Ba3SiO5 (I4/mcm), C on O's site, site 16l at 0.13 0.63 0.34 by r²SCAN with HSE06 band edges -> charge-state transition level (+1/0) referenced to the VBM 1.48 eV
Sc4MnZn3 (P4/mmm) by r2SCAN -> universal elastic anisotropy (AU) 1.0
BaSrMgWO6 (F-43m), at 300 K by r2SCAN -> four-phonon percentage of the total scattering rate of heat-carrying phonons 29, percentage contribution of tunneling to thermal conductivity 22
Ru5PtAl6 (Immm) by r2SCAN -> zz component of the Pt electric-field-gradient tensor in its principal axis system -4.70 ×10²¹ V/m², asymmetry parameter η of the Pt EFG tensor 0.87
BiSb3Te6 (Cm), mobile holes (h⁺) by HSE06 with spin–orbit coupling -> Seebeck coefficient α for a doping density of 1e+21/cm³ at 600 K 49 μV/K
HgCd2S3 (Cmc21) by r²SCAN+rVV10 -> rms atomic displacement of mercury per Cartesian direction at 298 K 0.176 Å, rms atomic displacement of cadmium per Cartesian direction at 298 K 0.143 Å, rms atomic displacement of sulfur per Cartesian direction at 298 K 0.129 Å
Y2(CN2)3 (R-3c), interstitial N by r²SCAN with HSE06 band edges (remark: further charges may be stable) -> charge-state transition level (-1/-3) under the CBM 0.40 eV
V5Cr3 (P4/mmm) by r2SCAN -> shear modulus μ 62.5 GPa, E-modulus 167 GPa, universal elastic anisotropy (AU) 1.3